Simulation summary

| compound | space group | method | remark | highest phonon wavenumber at q = 0 (without LO–TO splitting) [cm⁻¹] |
|---|---|---|---|---|
| Y3IrAu2In3 | P-62m | DFT (PBEsol) | without LO-TO splitting | 174 |
| Ti3Nb3Ge2Si | P-62m | PET-OMAD-S (machine-learned potential) | without LO-TO splitting | 479 |
| La3CoAl3Sn2 | P-62m | MACE-MPA-0 (machine-learned potential) | without LO-TO splitting | 291 |
| Ag₂CuSnSe₄ | No. 82 | DFT (PBEsol) | without LO-TO splitting | 217 |
| MgZrPdZn | No. 216 | DFT (PBEsol) | without LO-TO splitting | 263 |
| Ta3Mo2Fe | P4/mmm | EAM (force field) | without LO-TO splitting | 215 |
| LaRuFeP2 | I-4m2 | DFT (PBEsol) | without LO-TO splitting | 425 |
| CaO₃ | No. 41 | MACE-MPA-0 (machine-learned potential) | without LO-TO splitting | 869 |
| Ni₇Cu₂ | No. 162 | SevenNet-l3i5 (machine-learned potential) | without LO-TO splitting | 269 |
| FeCo5Al6 | Cmmm | SevenNet-0 (machine-learned potential) | without LO-TO splitting | 351 |
| Fe₃PtNi₂ | No. 65 | EAM (force field) | without LO-TO splitting | 285 |
| ordered Hf₁.₅Zr₀.₅CSn | No. 156 | PET-MAD-S 1.6 (machine-learned potential) | without LO-TO splitting | 566 |
| Zr₂Pd₂AlSb | No. 122 | SevenNet-l3i5 (machine-learned potential) | without LO-TO splitting | 257 |
| Ba8Ca | I4/mmm | DFT (PBEsol) | without LO-TO splitting | 100 |
| La₃MnGa₃Ge₂ | No. 189 | MACE-MPA-0 (machine-learned potential) | not the ground state; without LO-TO splitting | 170 |
| Ga3Al2P2Sb3 | Cm | DFT (PBEsol) | without LO-TO splitting | 405 |